First-principles data

The band of the Si-O stretch of OH bonded to Si (one mode per cell) at the reacting site after the step O-SiMe3* + InMe3 → O-InMe2* + SiMe4 (earlier: SiMe3(NMe2) binds at O-H and loses NMe2 as HNMe2) on α-cristobalite SiO2(101) surface with 4.9 single silanol groups per nm² (1.6 nm² supercell) was studied in r2SCAN+rVV10 (remark: not checked against measurements; the product may have lower forms), where its IR band intensity per simulation cell (electric field along the surface normal) equals 49 km/mol.

Within r2SCAN+rVV10, the band of the skeletal bend at N bonded to two C and Hf (mixed with the skeletal bend at Hf bonded to five N; 3 modes per cell) at the reacting site after the step N-H* + Hf(NEtMe)4 → N-Hf(NEtMe)3* + HNEtMe on Si(100)-(2×1), with one NH2 and one H on each dimer, and every NH2 on the same side of the row (1.2 nm² cell) (remark: not checked against measurements; the product may have lower forms) is found to have an IR band intensity per simulation cell (electric field along the surface normal) of 16 km/mol.

Within rev-vdW-DF2, the band of the C-H stretch of CH3 bonded to Si (the higher in wavenumber of 2 such; one mode per cell) at the reacting site after the step SiMe3(NMe2) → SiMe3* + NMe2* on pristine β-Si3N4(0001) (1.5 nm² supercell) (remark: not checked against measurements; the product may have lower forms) is found to have an IR band intensity per simulation cell (electric field along the surface normal) of 0.0 km/mol.

Within GGA-PBEsol, the band of the twist of SiH2 bonded to N and O (one mode per cell) at the reacting site before the step O-H* + O-SiH2(NEt2)* → (O)2SiH2* + HNEt2 (earlier: SiH2(NEt2)2 binds at O-H and loses NEt2 as HNEt2) on amorphous InGaZnO4 with 6.9 OH per nm² (1.2 nm² cell) (remark: not checked against measurements; one small patch, and a learned potential made the glass) is found to have an IR band intensity per simulation cell (electric field along the surface normal) of 0.9 km/mol.

The band of the Hf-O stretch of OH bonded to Hf (mixed with the torsion of OH bonded to Hf; one mode per cell) at the reacting site before the step O-H* + GaEt3 → O-GaEt2* + C2H6 on hydroxylated monoclinic HfO2(-111), with 2.3 terminal OH and 2.3 bridging OH per nm² (1.3 nm² cell) was studied in GGA-PBEsol (remark: not checked against measurements; rough, from few k-points), where its infrared intensity per cell, sum of the two in-plane polarizations equals 26 km/mol.

Within GGA-PBEsol, the band of the antisymmetric N-C stretch of CH bonded to two C and N (mixed with the rock of CH3 bonded to C; C-C stretch of CH3 bonded to C; one mode per cell) at the reacting site after the step SiH3(NiPr2) → SiH3* + NiPr2* on bare Mo(110) (1.1 nm² cell) (remark: not checked against measurements; the product may have lower forms) is found to have an IR band intensity per simulation cell (electric field along the surface normal) of 0.0 km/mol.